DFT results

PtSSe, point defect As(S) in a sheet, 12.5% As by optB88-vdW (remark: doubtful) → WF 5.84 eV
ferroelectric lithium tantalate (112̄0) surface, 10.3 Å film by PBEsol → electron affinity 3.37 eV
InSb₃Se₃S₃, sheet by PBEsol → calculated band gap Eg 0.65 eV
tetragonal hafnium germanate (HfGeO₄) (I4₁/a, tetragonal), (001) slab, 5.3 Å film by PBE → ionization potential 7.38 eV
CoAl, (110) film, about 8 Å thick, with Ru for the outermost Al by PBEsol → DOS within ~0.2 eV of EF 1.089 states/eV per atom, near-EF spin polarization -9.00 %, largest atomic spin magnetic moment 1.243 μ_B
monoclinic Hf₂CN (100) surface (C2/m, monoclinic), 4.9 Å film by PBE → γ_surf 3.40 J/m²
tetragonal Au₂CaO₄ (I4₁/a, tetragonal) by revPBE → E_f -0.96 eV per atom
α-bismuth selenide, sheet, 1 layer by r2SCAN+D3(BJ) → electron affinity 4.96 eV
TiPdSi2 (P21/m) by PBEsol → DOS within ~0.2 eV of EF 0.341 states/eV per atom
orthorhombic boron nitride (BN) (Fmm2, orthorhombic), point defect V(B)×, 24-atom cell by rev-vdW-DF2 (remark: doubtful: the moment doesn't fit the electron count, so bands are partly filled on this k-mesh) → total magnetization of the cell 2.5 μ_B, largest atomic spin magnetic moment 0.574 μ_B
orthorhombic GeSiO₄ (110) surface (C222₁, orthorhombic), 5.1 Å film by vdW-DF2 → ionization potential 8.72 eV
zinc-blende ZnSe (F4̄3m, cubic), point defect Oᵢ×, 32-atom cell by HSE06@PBE → calculated largest spacing between adjacent energy levels near the Fermi level 2.109 eV, calculated energy gap between occupied and unoccupied states 2.109 eV [measured: ZnSe (F-43m): band gap = 2.7 eV (p-type)]
cubic Ga₄AsP₃ (P4̄3m, cubic) by SCAN (remark: doubtful: the cell isn't fully relaxed) → E_mix (ref. GaP and GaAs, both F4̄3m) 6.283 meV atom⁻¹
LuCu5 (F-43m), neutral Cu-on-Lu antisite, 24-atom cell, Lu-rich by PET-OMat-S (machine-learned potential) → defect formation energy 2.42 eV
β-copper(I) chloride (101̄0) surface, 6.6 Å film by BLYP → ionization potential 5.04 eV
rhombohedral indium sulfide (In₂S₃) (R3̄m, rhombohedral), sheet, 2 layers by LDA → electron affinity 6.14 eV